DFT results

According to DFT (r2SCAN), an O atom (bonded to 2 In, 1 Ga and 1 Zn; 2.60 Å from the defect) at an O vacancy holding two H (charge 0; as two H on metals; the missing O was bonded to 2 In and 2 Zn; nearest metals Zn at 2.1 Å, In at 2.2 Å, Zn at 2.6 Å, In at 3.2 Å and Ga at 3.4 Å) in amorphous InGaZnO4 of low density (5.24 g/cm³) (remark: such values missed their lab check; a learned potential made the glass; includes a lasting rearrangement of the glass) has a quadrupole coupling C_Q of ¹⁷O of -1.30 MHz and a field-gradient asymmetry η of 0.48. According to detailed balance with unit sticking on r2SCAN+rVV10//rev-vdW-DF2, Si2H6/C49-TiSi2(021) (Si-terminated, a < c < b) (remark: the same calculation in rev-vdW-DF2 missed its lab check on binding energies) has a log10 of the desorption rate constant in s⁻¹ (200 °C) of 12.7, a log10 of the desorption rate constant in s⁻¹ (300 °C) of 13.2 and a log10 of the desorption rate constant in s⁻¹ (400 °C) of 13.5. At the ωB97M-V//ωB97X-D3(BJ) level, gaseous CoI(CO)⁻ (anion of: carbonyliodocobalt) (remark: spin-contaminated) shows a ground-state spin multiplicity of 2. According to r2SCAN+rVV10, the reaction O-H* + GeCl4 → O-GeCl3* + HCl on dehydrated a-SiO2 (1.4 free OH nm⁻², strained and exposed Si) (1.45 nm² of surface per supercell) (remark: one patch of a glass that a learned potential made; the slab has a lower form) has a Bader charge of the reacting O atom at the transition state of -1.41 e, a Bader charge of the reacting H atom at the transition state of 0.57 e, a Bader charge of the reacting Ge atom at the transition state of 2.07 e and a Bader charge of the reacting Cl atom at the transition state of -0.59 e.